Computed values

- Hf5Ti3Ta6 in Pm: r2SCAN mean Ta-site bond distance (CN = 14) 3.133 angstrom